When γ-TiAl [P4/mmm] (+2.4% biaxial strain in the (100) plane) is calculated with LDA, the lowest optical phonon frequency at Γ (imaginary shown as negative) is 252.2 cm^-1.
We ran PET-OMAD-S+D3(BJ) (machine-learned potential) on Cd2AsI [P3m1] (+3% shear strain between [0001] and [1-100]) and found that its lowest optical phonon frequency at Γ (imaginary shown as negative) is 33.39 cm^-1.
We ran PBE on a two-dimensional structure of tungsten disulfide (ε$_{biax}$ = +1% in plane) and found that its lowest optical phonon frequency at Γ (imaginary shown as negative) is 278.6 cm^-1.
We ran r2SCAN on NbTaC2 [P4/mmm] (on the lattice of HfTaC2) and found that its lowest optical phonon frequency at Γ (imaginary shown as negative) is 165.8 cm^-1.
We ran PET-OMat-S (machine-learned potential) on Sn4GeSi3 [R3m] and found that its lowest optical phonon frequency at Γ (imaginary shown as negative) is 23.25 cm^-1.
When O$_{6}$Pb$_{2}$SnTi [P4/mmm] is calculated with PBEsol, the lowest optical phonon frequency at Γ (imaginary shown as negative) is -160.5 cm^-1.
When ferroelectric LiNbO3 [R3c] (+3% biaxial strain in the (0001) plane) is calculated with PET-MAD-S 1.6 (machine-learned potential), the lowest optical phonon frequency at Γ (imaginary shown as negative) is 137.1 cm^-1.
We ran SevenNet-l3i5 (machine-learned potential) on CaH$_{4}$Zn [Cmmm] (remark: doubtful: it relaxed to a cell whose proportions differ from the given one's by over 8%) and found that its lowest optical phonon frequency at Γ (imaginary shown as negative) is -419.9 cm^-1.
When calcium hafnate [Pm-3m] (in the SrHfO$_{3}$ lattice) is calculated with CHGNet 0.3.0 (machine-learned potential), the lowest optical phonon frequency at Γ (imaginary shown as negative) is -170.4 cm^-1.
When Al$_{3}$As$_{2}$Sb [Imm2] (+2.4% strain along the [100] axis, no transverse cell relaxation) is calculated with PBEsol, the lowest optical phonon frequency at Γ (imaginary shown as negative) is 74.08 cm^-1.
We ran PBEsol on B3 zinc oxide (biaxially strained by +1.5% in the (111) plane) and found that its lowest optical phonon frequency at Γ (imaginary shown as negative) is 370.0 cm^-1.
We ran SevenNet-0 (machine-learned potential) on Rh2NiCu2 [Immm] and found that its lowest optical phonon frequency at Γ (imaginary shown as negative) is 84.56 cm^-1.
When Al$_{3}$N$_{4}$Sc [Pm-3m] (P = 12 GPa) is calculated with r2SCAN, the lowest optical phonon frequency at Γ (imaginary shown as negative) is 273.6 cm^-1, the relative permittivity ε$_{r}$ (electronic contribution, averaged over directions) is 5.867, the polarization-averaged long-wavelength refractive index is 2.422 and the birefringence (n$_{e}$ − n$_{o}$) is 0.000.
When CdO [P42/mnm] is calculated with LDA, the lowest optical phonon frequency at Γ (imaginary shown as negative) is 26.00 cm^-1.
When MnTe$_{3}$Zn$_{2}$ [Imm2] is calculated with MACE-MPA-0 (machine-learned potential) (remark: not the ground state), the lowest optical phonon frequency at Γ (imaginary shown as negative) is 52.40 cm^-1.
When wurtzite gallium nitride [P6$_{3}$mc] (biaxially strained by +1.5% in the (11-20) plane) is calculated with GFN1-xTB (tight binding), the lowest optical phonon frequency at Γ (imaginary shown as negative) is 97.98 cm^-1.
When CaO$_{6}$PbTi$_{2}$ [I4mm] is calculated with PBE, the lowest optical phonon frequency at Γ (imaginary shown as negative) is -40.38 cm^-1.
When calcite-type cobalt carbonate (uniaxially strained by +1.5% along [0001]) is calculated with CHGNet 0.3.0 (machine-learned potential), the lowest optical phonon frequency at Γ (imaginary shown as negative) is 77.86 cm^-1.
When a sheet of Bi4O3Te3 is calculated with PBE, the lowest optical phonon frequency at Γ (imaginary shown as negative) is -109.3 cm^-1.
When MoSb$_{2}$W [P-3m1] is calculated with MACE-MPA-0 (machine-learned potential), the lowest optical phonon frequency at Γ (imaginary shown as negative) is 20.19 cm^-1.
When MoP [P-6m2] (-0.8% uniaxial strain along [0001]) is calculated with SevenNet-0 (machine-learned potential), the lowest optical phonon frequency at Γ (imaginary shown as negative) is 269.9 cm^-1.
When Be$_{4}$CdSSe$_{4}$ [Imm2] is calculated with PET-MAD-S 1.6 (machine-learned potential), the lowest optical phonon frequency at Γ (imaginary shown as negative) is 65.63 cm^-1.
We ran PBEsol on Cd2SSe [P-4m2] (+2.4% shear strain between [100] and [001]) and found that its lowest optical phonon frequency at Γ (imaginary shown as negative) is 46.66 cm^-1.
We ran PBE on Al$_{2}$AsP [R3m] (in the Ga$_{2}$PAs lattice) and found that its lowest optical phonon frequency at Γ (imaginary shown as negative) is 90.80 cm^-1, its relative permittivity ε$_{r}$ (electronic contribution, averaged over directions) is 8.809, its polarization-averaged long-wavelength refractive index is 2.968 and its birefringence (n$_{e}$ − n$_{o}$) is -0.002.